Computed values

Crystal  Space group  Case  Method  Remark  Result
TiSnPtS6  Cm  sheet, 1 layer  r2SCAN+rVV10  -  conduction-band effective mass 0.62 m_e
scandium gallium oxide Sc3GaO  P6_3/mmc, no. 194  (10-10) slab, t_film = 21.0 Å  r2SCAN  -  surface formation energy 1.33 J/m^2
Y5PdIn4 intermetallic  P4/mmm, no. 123  (1 0 1) slab, t_film = 10.3 Å  HSE06  doubtful: it includes the strain energy of another functional's geometry  surface formation energy 1.17 J/m^2
HfPd4Al3 intermetallic  R-3m, no. 166  -  PBEsol  -  near-Fermi-level density of states (DOS, window half-width ≈ 0.2 eV) 0.474 states/eV per atom; Hill-averaged shear modulus GH 34.25 GPa; E_Hill 96.25 GPa; single-crystal elastic constant C11 229.9 GPa; single-crystal elastic constant C12 139.6 GPa; single-crystal elastic constant C13 139.7 GPa
tetragonal Mo5Si3  I4/mcm  Ge substituting for Si (next to 8 Mo and 2 Si), 1 in 18  r2SCAN  -  energy of substitution 0.99 eV
cubic MoBaO3  -  -  HSE06  -  near-Fermi-level density of states (DOS, window half-width ≈ 0.4 eV) 0.318 states/eV per atom
Al5P3Sb2  Imm2, no. 44  neutral Sb self-interstitial, vs. pure elements, 50 atoms/cell  r2SCAN+D4  doubtful: it includes the strain energy of another functional's geometry  E_f 4.07 eV
Ta8Ir  I4/mmm  neutral Ta vacancy (8-fold site), 27-atom cell  r2SCAN  -  near-Fermi-level density of states (DOS, window half-width ≈ 0.4 eV) 0.874 states/eV per atom